- Y-Ag-Ga compound Y₄AgGa₃ [P4/mmm, tetragonal]: r²SCAN resistivity × MFP, worst axis 25.5 ×10⁻¹⁶ Ω m²
- Zr-Co-Ru compound Zr₆Co₂Ru [Immm, orthorhombic]: r²SCAN resistivity × MFP, worst axis 21.7 ×10⁻¹⁶ Ω m²
- Ba-La-Ag compound BaLaAg₂ [Pmn2₁, orthorhombic]: r²SCAN resistivity × MFP, worst axis 29.6 ×10⁻¹⁶ Ω m²
- Mn-Ni-Au compound MnNi₂Au [P4/mmm, tetragonal]: r²SCAN resistivity × MFP, worst axis 10.0 ×10⁻¹⁶ Ω m², transport spin polarization 64 %